When Li2CoGeS4 [Pc] is calculated with r²SCAN and HSE06, the elastic tensor component C11 is 84.1 GPa, the elastic tensor component C12 is 25.9 GPa, the elastic tensor component C13 is 28.3 GPa, the elastic tensor component C22 is 78.8 GPa, the elastic tensor component C23 is 37.4 GPa and the elastic tensor component C33 is 64.9 GPa.